Calculated properties

DFT (r2SCAN) gives Y3CuIn5 [P-62m] an absorption of a small sphere in water (400 to 700 nm) of 13 μm²/μm³ and an absorption of a small sphere in water (700 to 1350 nm) of 5.7 μm²/μm³.
DFT (r2SCAN) gives hexagonal In2PdSc6 [P-62m] an absorption of a small sphere in water (400 to 700 nm) of 20 μm²/μm³ and an absorption of a small sphere in water (700 to 1350 nm) of 6.5 μm²/μm³.
DFT (r2SCAN) gives Y2Rh3Zn [R-3m] an absorption of a small sphere in water (400 to 700 nm) of 14 μm²/μm³ and an absorption of a small sphere in water (700 to 1350 nm) of 4.5 μm²/μm³.
DFT (r2SCAN) predicts that monoclinic PdP4 [P21/c] has an absorption of a small sphere in water (400 to 700 nm) of 12 μm²/μm³ and an absorption of a small sphere in water (700 to 1350 nm) of 9.3 μm²/μm³.
DFT (r2SCAN) predicts that hexagonal Sn3Pd3Mg2 [P63/mcm] has an absorption of a small sphere in water (400 to 700 nm) of 16 μm²/μm³ and an absorption of a small sphere in water (700 to 1350 nm) of 4.1 μm²/μm³.
DFT (r2SCAN) gives tetragonal Ga2PdRhSr [P4/nmm] an absorption of a small sphere in water (400 to 700 nm) of 25 μm²/μm³ and an absorption of a small sphere in water (700 to 1350 nm) of 5.0 μm²/μm³.
DFT (r2SCAN) predicts that monoclinic Be2Pa3Si4 [C2/m] has an absorption of a small sphere in water (400 to 700 nm) of 12 μm²/μm³ and an absorption of a small sphere in water (700 to 1350 nm) of 6.7 μm²/μm³.
DFT (r2SCAN) predicts that cubic Mg5Sc3 [Im-3m] has an absorption of a small sphere in water (400 to 700 nm) of 23 μm²/μm³ and an absorption of a small sphere in water (700 to 1350 nm) of 6.4 μm²/μm³.
DFT (r2SCAN) gives tetragonal Pt3IrLa2Si4 [P-4m2] an absorption of a small sphere in water (400 to 700 nm) of 16 μm²/μm³ and an absorption of a small sphere in water (700 to 1350 nm) of 7.4 μm²/μm³.
DFT (r2SCAN) predicts that tetragonal Cu2Pt5Fe [I4/mmm] has an absorption of a small sphere in water (400 to 700 nm) of 12 μm²/μm³ and an absorption of a small sphere in water (700 to 1350 nm) of 2.8 μm²/μm³.
DFT (r2SCAN) predicts that cubic Ta4CN3 [Pm-3m] has an absorption of a small sphere in water (400 to 700 nm) of 16 μm²/μm³ and an absorption of a small sphere in water (700 to 1350 nm) of 0.75 μm²/μm³.
DFT (r2SCAN) gives orthorhombic RhBaGe2 [Cmcm] an absorption of a small sphere in water (400 to 700 nm) of 23 μm²/μm³ and an absorption of a small sphere in water (700 to 1350 nm) of 7.5 μm²/μm³.